Computed values

| formula | symmetry | case | method | remark | result |
|---|---|---|---|---|---|
| CsTlBr2 | R-3m | tellurium dopant on a bromine site (Te_Br), 1/14 substitution | r²SCAN | - | total magnetic moment per cell 1 μ_B; max. atomic spin moment ms 0.540 μ_B |
| CaZnSbH | R3m | tin dopant on an antimony site (Sn_Sb), 1/8 substitution | GGA-PBEsol | doubtful | total magnetic moment per cell 0.380 μ_B; max. atomic spin moment ms 0.036 μ_B |
| Sr3Sn2O7 | Cmcm | manganese dopant on a tin site (Mn_Sn), 1/8 substitution | GGA-PBEsol | - | total magnetic moment per cell 3 μ_B; max. atomic spin moment ms 2.515 μ_B |
| InAlAsSb | R3m | zinc dopant on an indium site (Zn_In) (next to 1 As and 3 Sb), 1/8 substitution | GGA-PBEsol | doubtful: the moment doesn't fit the electron count, so bands are partly filled on this k-mesh | total magnetic moment per cell 0.532 μ_B; max. atomic spin moment ms 0.046 μ_B |
| RbCrSe2 | R3m | neutral selenium vacancy (V_Se) (site 2 of 2), 28-atom simulation cell | SCAN+rVV10 | - | total magnetic moment per cell 23 μ_B; max. atomic spin moment ms 3.542 μ_B |
| CsSiTe3 | Cc | bismuth dopant on a tellurium site (Bi_Te) (site 2 of 6), 1/24 substitution | r²SCAN | - | total magnetic moment per cell 1 μ_B; max. atomic spin moment ms 0.314 μ_B |
| α-PbO2-type GeO2 | Pbcn | Au substituting for Ge, 1 in 16 | TM | - | total magnetic moment per cell 1 μ_B; max. atomic spin moment ms 0.402 μ_B |
| AcFI2 | - | tellurium dopant on an iodine site (Te_I) in a sheet, 1/18 substitution | GGA-PBEsol | - | total magnetic moment per cell 1 μ_B; max. atomic spin moment ms 0.621 μ_B |
| Bi2Sb2Se3Te3 | C2/m | neutral Sb vacancy, 30-atom cell | r2SCAN+D3(BJ)-ATM | doubtful: the moment doesn't fit the electron count, so bands are partly filled on this k-mesh | total magnetic moment per cell 0.775 μ_B; max. atomic spin moment ms 0.099 μ_B |
| zircon-type HfSiO4 | - | sodium dopant on a hafnium site (Na_Hf), 1/6 substitution | GGA-PBEsol | doubtful: the moment doesn't fit the electron count, so bands are partly filled on this k-mesh | total magnetic moment per cell 2.778 μ_B; max. atomic spin moment ms 0.401 μ_B |
| BaCuBiSe3 | P-1 | cobalt dopant on a copper site (Co_Cu), 1/6 substitution | GGA-PBEsol | - | total magnetic moment per cell 2 μ_B; max. atomic spin moment ms 1.625 μ_B |
| Lu4PtCd | F-43m | neutral cadmium interstitial (Cd_i), 24-atom simulation cell | GGA-PBEsol | doubtful: the moment doesn't fit the electron count, so bands are partly filled on this k-mesh | total magnetic moment per cell 0.601 μ_B; max. atomic spin moment ms 0.023 μ_B |
| Mn2O3 | Ia-3 | neutral interstitial hydrogen (H_i), 40-atom simulation cell | rMGGAC | - | total magnetic moment per cell 63 μ_B; max. atomic spin moment ms 3.918 μ_B |
| Mg3Cd4S6Se | Cm | Bi substituting for S (site 2 of 6), 1 in 12 | DFT-LDA | - | total magnetic moment per cell 1 μ_B; max. atomic spin moment ms 0.556 μ_B |
| NaMgAsO4 | I-4 | molybdenum dopant on an arsenic site (Mo_As), 1/5 substitution | MVS | - | total magnetic moment per cell 1.003 μ_B; max. atomic spin moment ms 0.808 μ_B |
| W3MoS4Se2Te2 | P3m1 | neutral molybdenum vacancy (V_Mo), 48-atom simulation cell | r2SCAN+D3(BJ) | doubtful: the moment doesn't fit the electron count, so bands are partly filled on this k-mesh | total magnetic moment per cell 2.895 μ_B; max. atomic spin moment ms 0.258 μ_B |
| thortveitite-type Y2Si2O7 | - | molybdenum dopant on an yttrium site (Mo_Y), 1/6 substitution | r2SCAN+rVV10 | - | total magnetic moment per cell 3 μ_B; max. atomic spin moment ms 1.980 μ_B |
| In3Ga2P5 | C2 | neutral indium vacancy (V_In) (site 2 of 2), 30-atom simulation cell | GGA-PBEsol | - | total magnetic moment per cell 1.031 μ_B; max. atomic spin moment ms 0.140 μ_B |
| monoclinic Ag2CO3 | - | ruthenium dopant on a silver site (Ru_Ag), 1/12 substitution | r²SCAN | - | total magnetic moment per cell 3 μ_B |
| S4O15I2 | P1 | selenium dopant on an iodine site (Se_I) (site 1 of 2), with 25% selenium | TASK | - | total magnetic moment per cell 0.999 μ_B |
| BaTa6O16 | Amm2 | phosphorus dopant on an oxygen site (P_O) (site 10 of 10), with 3.12% phosphorus | OFR2 | - | total magnetic moment per cell 1 μ_B; max. atomic spin moment ms 0.365 μ_B |
| Rb2Co2NiS4 | Fmmm | iron dopant on a nickel site (Fe_Ni), 1/4 substitution | r2SCANh | - | total magnetic moment per cell 10 μ_B |
| LiZnPO4 | I-4 | Sn substituting for P, 1 in 5 | DFT-LDA | - | total magnetic moment per cell 1 μ_B; max. atomic spin moment ms 0.189 μ_B |
| BaCu2O2 | I41/amd | Ti substituting for Ba, 10% Ti | r²SCAN | doubtful: the moment doesn't fit the electron count, so bands are partly filled on this k-mesh | total magnetic moment per cell 0.919 μ_B; max. atomic spin moment ms 0.742 μ_B |